## Br2 Hg1 I2 Zr2 (C2/m, #12)
hybrid DFT (HSE06) results
remark: doubtful: it relaxed to a cell whose proportions differ from the given one's by over 8%
computed direct gap E_g,dir: 1.102 eV
harmonic average of the effective mass of holes over crystal directions: 1.018 m_0

## Cd1 S2 Se1 Zn2 (R3m, #160)
DFT (r2SCAN) results
minimum optical phonon frequency ω_min at the Γ point (imaginary modes negative): 39.95 cm⁻¹

## Bi1 Co4 In4 Sb3 (P-43m, #215), +2% uniaxial strain along [110], other dimensions held
PET-OMat-S (machine-learned potential) results
remark: without LO-TO splitting
highest optical phonon frequency at Γ: 179 cm⁻¹

## Ca3AlN (Pm-3m)
DFT (PBEsol) results
density of states within about 0.2 eV of the Fermi energy: 0.731 states/eV per atom
isotropically averaged Drude plasma energy: 3.506 eV
orientationally averaged ρλ figure of merit: 16.33 10⁻¹⁶ Ω m²

## As2 Hg1 (Fmmm, #69)
rMS-RPBEl results
mean atomic volume: 25 Å3/atom

## Be1 Cd2 Te3 (P3m1, #156), -2.4% biaxial strain in the (0001) plane
mBEEF results
mean atomic volume: 30 Å3/atom

## Ca2IrPdZn (Cm)
DFT (r2SCAN) results
mean atomic volume: 21 Å3/atom

## Be2 S4 Se1 Zn3 (I-4m2, #119), +1.2% shear strain between [100] and [001]
r2SCAN+D3(BJ)-ATM results
computed bandgap: 3.3 eV

## Al2 Fe3 Si1 (P-3m1, #164)
DFT (r2SCAN) results
stiffness matrix element C13: 70.30 GPa
stiffness matrix element C33: 388.4 GPa
stiffness matrix element C44: 80.79 GPa
largest local magnetic moment (spin contribution): 0.734 Bohr magnetons
polycrystalline Poisson's ratio ν (Hill average): 0.249
v_L (polycrystal): 7.031 km s⁻¹

## BaZrP2O8 (P-3m1)
HSE12 results
mean atomic volume: 15 Å3/atom

## Hf1 O6 Ti2 (C2, #5)
DFT (r2SCAN) results
average high-frequency dielectric constant: 4.918
direction-averaged n(0): 2.218

## La1 Sb1 Sc1 (I4/mmm, #139)
DFT (PBEsol) results
stiffness matrix element C33: 125.9 GPa
stiffness matrix element C44: 24.20 GPa
polycrystalline Poisson's ratio ν (Hill average): 0.295
v_L (polycrystal): 4.257 km s⁻¹
polycrystalline transverse sound velocity: 2.294 km s⁻¹
elastic-constant Debye temperature T_D: 252.1 K